{"formula": "SiH2Br2/MoSi2(110) (tetragonal phase, Mo/Si-terminated)", "xc": "r²SCAN+rVV10//rev-vdW-DF2", "remark": "the same calculation in rev-vdW-DF2 missed its lab check on binding energies; some starts fell apart, so it may be short-lived", "harmonic-oscillator adsorption free energy at 10 Pa, 400 °C [eV]": -0.32}
{"formula": "antiparallel bilayer of CdI2-type ZnCl2 on HfS2 sliding from AbC AcB to AbC BaC stacking", "case": "stacking written from the bottom layer up, anion sites capitalized, lattice mismatch fully accommodated by strain", "xc": "rev-vdW-DF2", "remark": "not checked against measurements", "lattice const. [Å]": 3.591, "change in the vacuum-to-vacuum electric potential difference, top minus bottom [mV]": -39.2, "switchable 2D polarization (half the absolute change in out-of-plane dipole moment per unit area) [pC/m]": 0.173, "maximum restoring shear stress for interlayer sliding away from AbC AcB stacking [MPa]": 296}
{"formula": "CH3OH* → CH3O* + H* on Ru(0001) precovered with 2.0 CH2CHCHCH2/nm²", "case": "periodic surface cell of 1.02 square nanometres", "xc": "harmonic transition-state theory on RPBE//rev-vdW-DF2", "log10 of the reverse rate coefficient in s⁻¹ per surface site at 300 °C, for unit coverages of the reacting species": 3.4}
{"formula": "amorphous In-Ga-Zn oxide (In:Ga:Zn = 4:1:1)", "case": "In atom (bonded to 6 O at 2.09 to 2.52 Å), defect-free, quenched sample 5", "xc": "HSE06 on r²SCAN geometries", "remark": "such values missed their lab check, which had only other elements; a learned potential made the glass; the sign means little, as η is near 1", "indium-115 quadrupolar coupling C_Q [MHz]": -191}